Computed values

SiO2, C migration by the interstitial mechanism, α-quartz, charge 0 by RPA+ on r²SCAN's orbitals (remark: The r2SCAN search in 72 sites also met a path whose top is at only about 2.5 eV; The lowest form's or the saddle's largest moves, in the smaller cell and then in HSE06, add up to over 0.8 Å, so HSE06's value is less sure; this method missed its lab check) => barrier to long-range migration in 3D 3.26 eV
Sc<sub>5</sub>GeS<sub>4</sub> (I4/m, #87), interstitial S diffusion, path: the easiest by r²SCAN on a learned potential's paths => migration energy ΔE<sub>m</sub> 0.50 eV
KBePO<sub>4</sub> (Pna2<sub>1</sub>, #33), point defect C<sub>O</sub>, 4a (0.01, 0.59, 0.01), allowed μ<sub>i</sub> giving the lowest defect ΔH<sub>f</sub> by r²SCAN with HSE06 band edges => defect formation energy E^f for a mid-gap Fermi level 4.22 eV
Mn4Ta2O9 (P-3c1) by r²SCAN+U => magnetization M 0.00 Bohr magnetons per atom
(101)-oriented ordered CdSn<sub>0.5</sub>Si<sub>0.5</sub>As<sub>2</sub> surface (I-4, #82), As-terminated, with Cd beneath by r²SCAN+rVV10 => WF 5.02 eV
(01-18)-oriented PbSnTe<sub>2</sub> surface (R3m, #160), Te-terminated, with Pb beneath, from the bulk band edges by r²SCAN+rVV10 => valence band maximum below the vacuum level 4.50 eV
BaSrRhZn (R3m) by r²SCAN+rVV10 => exfoliation energy (E<sub>exf</sub>) 36.9 meV Å⁻², energy cost per atom of exfoliating a layer 152 meV per atom, Fermi-level DOS of the isolated layer 0.65 per eV per atom, vacuum level difference between the two sides of the monolayer 0.01 eV, net magnetisation M of the isolated layer 0.32 μB per formula unit
(001)-oriented AuSnIrS<sub>3</sub> surface (Cmcm, #63), terminated by a half-occupied layer of AuSnS, with S beneath by r²SCAN => E<sub>surf</sub> 0.54 J m-2
As2Se3 (P-1), interstitial As by r²SCAN+rVV10 with HSE06 band edges => ZPL energy for hole capture by the -1 charge state 0.95 eV, reorganisation energy λ for hole capture by a centre of charge -1 0.18 eV, avg. phonon energy (h⁺ capture at q = -1) 20 meV, Huang–Rhys factor S (lower bound, hole capture, q = -1) 9.3, classical nonradiative hole-trapping barrier (defect charge -1 before capture) 0.82 eV, emission maximum assuming radiative hole capture by a center of charge -1 0.77 eV
hexagonal La3AgSnS7 (No. 173), (11-20)-oriented surface, La-terminated, with S beneath by r²SCAN => Δz of surface La (positive away from the slab center) -0.38 angstrom
pyrochlore Sc<sub>2</sub>Si<sub>2</sub>O<sub>7</sub>, point defect Mg<sub>Sc</sub> by r²SCAN with HSE06 band edges (remark: further charges may be stable) => unpaired electron count at charge 0 1, unpaired electron count at charge -1 0.00
(110)-oriented β-LiGaO<sub>2</sub> surface, LiO-terminated, with Li beneath, from the bulk band edges by r²SCAN => valence band maximum below the vacuum level 7.21 eV
tetradymite-type Sb<sub>2</sub>Te<sub>2</sub>Se, point defect Sn<sub>Sb</sub>, in the growth limit that most favours this defect by r²SCAN+rVV10 with HSE06 band edges => defect formation energy E^f for a mid-gap Fermi level -0.06 eV
Se<sub>2</sub>S (C2, #5), point defect Cl<sub>S</sub> by HSE => transition level ε(0/+1) measured from the VBM 0.51 eV, transition level ε(0/+1) measured down from the CBM 1.54 eV, transition level ε(-1/0) measured from the VBM 1.33 eV, transition level ε(-1/0) measured down from the CBM 0.72 eV
(101)-oriented GaCrSnO<sub>6</sub> surface (P4<sub>2</sub>nm, #102), O-terminated, with Cr beneath, from the bulk band edges by HSE => valence band maximum below the vacuum level 7.98 eV
InN (F-43m, #216), point defect In<sub>i</sub> by r²SCAN with HSE06 band edges (remark: further charges may be stable) => transition level ε(+2/+3) measured from the VBM 0.42 eV, transition level ε(+2/+3) measured down from the CBM 0.05 eV, transition level ε(+1/+2) measured from the VBM 0.45 eV, transition level ε(+1/+2) measured down from the CBM 0.02 eV, transition level ε(0/+1) measured from the VBM 0.46 eV, transition level ε(0/+1) measured down from the CBM 0.01 eV